DFT results

r2SCAN+D3(BJ)-ATM predicts that a neutral O monovacancy (site 3 of 4) in monoclinic Ga<sub>2</sub>Al<sub>2</sub>SnO<sub>8</sub> in C2/m (relative to the pure elements, supercell of 39 atoms) has an E<sub>f</sub> of 6.39 eV.
r2SCAN+D4 gives a neutral N vacancy in Si2N2O in Cmc21 (30-atom cell, from the pure elements) (remark: doubtful: it includes the strain energy of another functional's geometry) an E<sub>f</sub> of 6.24 eV.
GGA-PBEsol predicts that a neutral In-on-Al antisite in rhombohedral ordered In<sub>0.5</sub>Al<sub>0.5</sub>N in R-3m (relative to the pure elements, supercell of 28 atoms) has an E<sub>f</sub> of 3.34 eV.
GGA-PBE gives a neutral Ru-on-Si antisite in tetragonal Ru<sub>2</sub>HgSi in P4/mmm (relative to the pure elements, supercell of 32 atoms) (remark: doubtful: it includes the strain energy of another functional's geometry) an E<sub>f</sub> of 3.03 eV.
MACE-MPA-0 (machine-learned potential) predicts that a neutral Te vacancy (next to 2 Pd and 1 Pt) in PtPdTe4 in P2/m (24-atom cell, from the pure elements) has an E<sub>f</sub> of 1.17 eV.
PET-OMat-S (machine-learned potential) gives a neutral Si vacancy (site 1 of 2) in Ba3SrSi8 in R32 (24-atom cell, from the pure elements) an E<sub>f</sub> of 0.46 eV.
PBE+D3(BJ) gives a neutral Ti monovacancy in trigonal TiSSe in P3m1 (relative to the pure elements, supercell of 27 atoms) an E<sub>f</sub> of 6.04 eV.
rVV10 predicts that a neutral S monovacancy in trigonal ordered W<sub>0.5</sub>Mo<sub>0.5</sub>S<sub>0.5</sub>Te<sub>1.5</sub> in P3m1 (relative to the pure elements, supercell of 24 atoms) has an E<sub>f</sub> of 3.85 eV.
LDA gives a neutral As-on-Se antisite in tetragonal GeAlAsSe in P4/mmm (relative to the pure elements, supercell of 32 atoms) (remark: doubtful: it includes the strain energy of another functional's geometry) an E<sub>f</sub> of 0.73 eV.
PET-OMat-S (machine-learned potential) gives a neutral Mg-on-Si antisite in tetragonal ordered MgSn<sub>0.5</sub>Si<sub>0.5</sub>N<sub>2</sub> in I-4 (relative to the pure elements, supercell of 40 atoms) an E<sub>f</sub> of 5.41 eV.
r2SCAN+D3(BJ)-ATM gives a neutral Sc monovacancy (site 2 of 3) in monoclinic Sc<sub>5</sub>InN<sub>6</sub> in P2/m (relative to the pure elements, supercell of 24 atoms) (remark: doubtful) an E<sub>f</sub> of 10.50 eV.
GGA-PBEsol gives the neutral P self-interstitial in skutterudite-type nickel triphosphide (Ni-rich case, periodic cell with 32 atoms) an E<sub>f</sub> of 2.29 eV.
GGA-PBE gives a neutral Si vacancy (site 1 of 2) in Sr3CaSi8 in R32 (24-atom cell, from the pure elements) an E<sub>f</sub> of 1.10 eV.
PET-OMat-S+D3(BJ) (machine-learned potential) gives a neutral Sn monovacancy (site 3 of 3) in trigonal Sn<sub>3</sub>S<sub>2</sub>Se<sub>4</sub> in P3m1 (relative to the pure elements, supercell of 36 atoms) an E<sub>f</sub> of 3.10 eV.
GGA-PBE predicts that a neutral Al monovacancy in monoclinic Na<sub>3</sub>AlP<sub>2</sub> in C2/c (relative to the pure elements, supercell of 24 atoms) (remark: doubtful: it includes the strain energy of another functional's geometry) has an E<sub>f</sub> of 4.07 eV.
PET-OMat-S (machine-learned potential) predicts that a neutral Si monovacancy (site 2 of 6) in trigonal Si<sub>6</sub>Ge<sub>5</sub>Sn in P3m1 (relative to the pure elements, supercell of 36 atoms) has an E<sub>f</sub> of 0.24 eV.